hexagonal Ti6AlSi (P-6m2, hexagonal), (10-11) face, top layer TiSi, then TiAl and, on the other side, top layer 2 Ti, then 2 Ti and TiAl by r2SCAN meta-GGA -> averaged surface energy E_surf 2.27 J/m², average isotropic surface stress (positive = tensile) 1.9 N/m